According to RPBE on r2SCAN geometries, substitutional Ge on the B site in TiB2 [No. 191] (rich limits set by the pure elements or spontaneous vacancies, ignoring other compounds) (remark: not checked against measurements; may not be converged with the cell's size) has a solution energy of Ge under Ti-rich conditions, relative to bulk Ge of 2.88 eV and a solution energy of Ge under B-rich conditions, relative to bulk Ge of 4.43 eV. According to optB86b-vdW on r2SCAN geometries, substitutional Rh on the Ta site in TaTiN2 [No. 141] (an ordered alloy) (remark: not checked against measurements) has a defect formation energy of dissolved Rh, chemical potentials fixed by bulk Rh and bulk Ta of 3.36 eV. At the r²SCAN level, substitutional Ge on the Nb site in NbB2 [No. 191] (remark: not checked against measurements; the ideal crystal is unstable in this method) shows a defect formation energy of dissolved Ge, chemical potentials fixed by bulk Ge and bulk Nb of 5.52 eV. According to PBEsol on r2SCAN geometries, Mn on Rh's site in RhSi [Pnma] (remark: not checked against measurements) has a defect formation energy of dissolved Mn, chemical potentials fixed by bulk Mn and bulk Rh of 1.36 eV. At the DD-PBE0 on r2SCAN geometries level, an Zn atom inserted into amorphous GeO2 (charge 0, mean over cells' lowest sites) (remark: not checked against measurements; a learned potential made the glass) shows a solution energy relative to an isolated Zn atom of -1.50 eV. At the optB86b-vdW on r2SCAN geometries level, Cd in an interstitial position in NbC [No. 225] (remark: not checked against measurements; it pushes an atom of C off its site) shows a solution energy of Cd relative to bulk Cd of 9.93 eV. At the r²SCAN level, substitutional K on the Al site in AlNi [No. 221] (remark: not checked against measurements) shows a defect formation energy of dissolved K, chemical potentials fixed by bulk K and bulk Al of 6.41 eV. According to DD-PBE0 on r2SCAN geometries, interstitial Sb in amorphous SiBCN containing 8% H (charge +1, Fermi level at mid-gap, mean over cells' lowest sites) (remark: not checked against measurements; the glass is a bond-switching model; the guest binds to a flaw of the glass in some cells; the glass settled further in some cells; charge or spin leaves the guest in some cells; an electronic state is unsure) has a solution energy relative to an isolated Sb atom of -0.74 eV. According to DD-PBE0 on r2SCAN geometries, an Pd atom inserted into amorphous Si3N4 (charge -1, Fermi level at mid-gap, mean over cells' lowest sites) (remark: not checked against measurements; a learned potential made the glass; the guest binds to a flaw of the glass in some cells; charge or spin leaves the guest in some cells; the glass settled further in some cells) has a solution energy relative to an isolated Pd atom of -1.31 eV. At the r²SCAN level, K on Al's site in ScAl [Pm-3m] (remark: not checked against measurements) shows a defect formation energy of dissolved K, chemical potentials fixed by bulk K and bulk Al of 4.49 eV. According to RPBE on r2SCAN geometries, substitutional Sn on the Ta site in AlTa2C [No. 194] (remark: not checked against measurements) has a defect formation energy of dissolved Sn, chemical potentials fixed by bulk Sn and bulk Ta of 3.95 eV. According to optB86b-vdW on r2SCAN geometries, substitutional Li on the Ta site in Ta2C [No. 164] (remark: not checked against measurements) has a defect formation energy of dissolved Li, chemical potentials fixed by bulk Li and bulk Ta of 2.98 eV.